Calculated properties

With HISS, we obtain for a (010)-oriented surface of orthorhombic intermetallic MnFe3Co in Cmmm (film thickness 9.9 Å) (remark: doubtful) a work function of 4.48 eV.